Calculated properties

According to r2SCAN+U, FeRbCl₃ (space group #15) has a frequency of the highest phonon mode of 290 cm^-1, a highest zone-center longitudinal optical phonon frequency of 290 cm^-1, an average phonon frequency of 133 cm^-1, a Debye temperature θD from the average phonon frequency of 254 K, a largest gap in the phonon spectrum of 0 cm^-1 and a zero-point energy of 24.7 meV/atom.
According to r²SCAN, ringwoodite (Mg₂SiO₄) has a frequency of the highest phonon mode of 976 cm^-1, a highest zone-center longitudinal optical phonon frequency of 976 cm^-1, an average phonon frequency of 481 cm^-1, a Debye temperature θD from the average phonon frequency of 922 K, a largest gap in the phonon spectrum of 163 cm^-1 and a zero-point energy of 89.4 meV/atom. Experimentally, it has a Debye temperature of 1019 K (spinel, calorimetric, from heat capacity at 350-700 K).
According to r2SCAN+rVV10, BeCdTe₂ (space group #122) has a frequency of the highest phonon mode of 457 cm^-1, an average phonon frequency of 185 cm^-1, a Debye temperature θD from the average phonon frequency of 355 K, a largest gap in the phonon spectrum of 225 cm^-1, a zero-point energy of 34.4 meV/atom and a heat capacity per unit mass at constant volume and 298 K of 0.241 J/(g K).
At the r²SCAN level, α-OsP₄ shows a frequency of the highest phonon mode of 534 cm^-1, an average phonon frequency of 327 cm^-1, a Debye temperature θD from the average phonon frequency of 628 K, a largest gap in the phonon spectrum of 23 cm^-1, a zero-point energy of 60.9 meV/atom and a heat capacity per unit mass at constant volume and 298 K of 0.318 J/(g K).
According to r²SCAN, Ir₂Ag₃LiO₆ (space group #12) (remark: may be too low, without LO-TO splitting) has a frequency of the highest phonon mode of 618 cm^-1.
At the r²SCAN level, scheelite-type CrSrO₄ shows a frequency of the highest phonon mode of 993 cm^-1, a highest zone-center longitudinal optical phonon frequency of 993 cm^-1, an average phonon frequency of 385 cm^-1, a Debye temperature θD from the average phonon frequency of 738 K, a largest gap in the phonon spectrum of 433 cm^-1 and a zero-point energy of 71.6 meV/atom.
According to r²SCAN, ThRu2Si2 (space group I4/mmm) has a frequency of the highest phonon mode of 394 cm^-1, an average phonon frequency of 228 cm^-1, a Debye temperature θD from the average phonon frequency of 437 K, a largest gap in the phonon spectrum of 90 cm^-1, a zero-point energy of 42.3 meV/atom and a heat capacity per unit mass at constant volume and 298 K of 0.226 J/(g K).
At the r²SCAN level, Cu₂SiSeS₂ (space group #44) shows a frequency of the highest phonon mode of 572 cm^-1, a highest zone-center longitudinal optical phonon frequency of 571 cm^-1, an average phonon frequency of 220 cm^-1, a Debye temperature θD from the average phonon frequency of 423 K, a largest gap in the phonon spectrum of 85 cm^-1 and a zero-point energy of 41.0 meV/atom.
At the r2SCAN+rVV10 level, V₃Te₂ (space group #139) shows a frequency of the highest phonon mode of 300 cm^-1, an average phonon frequency of 160 cm^-1, a Debye temperature θD from the average phonon frequency of 306 K, a largest gap in the phonon spectrum of 53 cm^-1, a zero-point energy of 29.7 meV/atom and a heat capacity per unit mass at constant volume and 298 K of 0.289 J/(g K).
At the r2SCAN+rVV10 level, Sr5Sn2As6 (space group Pbam) shows a frequency of the highest phonon mode of 231 cm^-1, a highest zone-center longitudinal optical phonon frequency of 230 cm^-1, an average phonon frequency of 126 cm^-1, a Debye temperature θD from the average phonon frequency of 241 K, a largest gap in the phonon spectrum of 0 cm^-1 and a zero-point energy of 23.4 meV/atom.
According to r²SCAN, Bi₂CaO₄ (space group #12) has a frequency of the highest phonon mode of 576 cm^-1, a highest zone-center longitudinal optical phonon frequency of 576 cm^-1, an average phonon frequency of 268 cm^-1, a Debye temperature θD from the average phonon frequency of 515 K, a largest gap in the phonon spectrum of 0 cm^-1 and a zero-point energy of 49.9 meV/atom.
According to r²SCAN, BaSn2 (space group P-3m1) (remark: may be too low, without LO-TO splitting) has a frequency of the highest phonon mode of 160 cm^-1.